First-principles data

We ran HSE06 + SOC on holes in AgGaSeS in Cc and found that its highest power factor over relaxation time (300 K) is 12 ×10¹⁰ W/(m K² s), its highest power factor over relaxation time (600 K) is 31 ×10¹⁰ W/(m K² s) and its highest power factor over relaxation time (900 K) is 45 ×10¹⁰ W/(m K² s).